First-principles data

MoSi₂O₇ (space group C2, #5) was studied in r²SCAN, where its net moment equals 0.00 μB/atom.